Computed values

SevenNet-l3i5+D3(BJ) (machine-learned potential) gives YSc3AlN5 (Imm2) (remark: doubtful: the cell and its end members may not have kept one structure) an energy of mixing from YSc4N5 and YAl4N5 in the Immm structure of 44.08 meV/atom.